Computed values

When O substituting for N in a sheet of HfNAt (1 in 8) is calculated with HSE (remark: doubtful), the M_tot per cell is 0.000 μ_B and the largest local spin magnetic moment μ_spin is 0.000 μ_B. When a neutral vacancy on the Ti sublattice in HfTiCu2Ge4 (P4mm) (pure-element reservoirs, 32-atom supercell) is calculated with GGA-PBEsol, the formation energy E_f is 3.08 eV. We ran LDA on a (100) slab of VPd2NiGe2 (P21/m) (12.4 Å thick) (remark: doubtful: it includes the strain energy of another functional's geometry) and found that its E_surf is 1.25 J m-2. We ran GGA-PBEsol on Co4Pt5Ni4 (I4/m) and found that its net magnetization is 0.89 μB per atom. When the neutral P self-interstitial in Ba2P7Br (P21/m) (pure-element reservoirs, 40-atom supercell) is calculated with GGA-PBEsol, the formation energy E_f is 1.61 eV. We ran HSE on a (100) slab of Ag8Sn3 (C2/m) (9.1 Å thick) and found that its work function is 4.20 eV. When neutral Li at an interstitial site in In3Ga5P8 (Amm2) (32-site supercell) is calculated with r²SCAN, the maximum change in position of a host atom is 0.099 Å. We ran PET-OMat-S (machine-learned potential) on Hf2ZrIr9 (P4/mmm) and found that its formation energy is -0.79 eV atom⁻¹. When Al on the Hg site (site 1 of 2) in Cd3Hg2Zn2S7 (Cm) (site fraction 1/6) is calculated with r²SCAN, the cell length a is 6.993 Å, the unit-cell parameter b is 4.037 Å, the lattice constant c is 23.58 Å, the ⟨dNN⟩ (dopant site, 4-fold coordination) is 2.276 Å and the relative variation of the volume per atom is -0.744 %. When Te on the Br site (next to 2 Mg and 1 Ni) in Mg2NiBr6 (C2/m) (site fraction 1/18) is calculated with rVV10, the M_tot per cell is 5 μ_B and the largest local spin magnetic moment μ_spin is 1.417 μ_B. When a (11-20) slab of Ba2YS3 (P-3m1) (12.5 Å thick) is calculated with r²SCAN, the work function is 1.78 eV. We ran HSE on Co6Fe3Al2In (Immm) and found that its formation energy is -0.33 eV atom⁻¹. When an isolated sheet of GaAlSeS (P3m1) (thickness of 2 layers) is calculated with rVV10, the calculated smallest valence-to-conduction band gap at the same k-point is 1.647 eV. When Sn on the Ga site in Y5Ir2Ga (Fmmm) (site fraction 1/4) is calculated with HSE, the density of states within about 0.4 eV of the Fermi energy is 0.764 states/eV per atom. When an isolated sheet of NbSiSe (P4/nmm) (thickness of 3 layers) is calculated with rVV10, the density of states within about 0.2 eV of the Fermi energy is 0.450 states/eV per atom. When AgAuAl2 (P-1) is calculated with HSE, the density of states within about 0.4 eV of the Fermi energy is 0.185 states/eV per atom.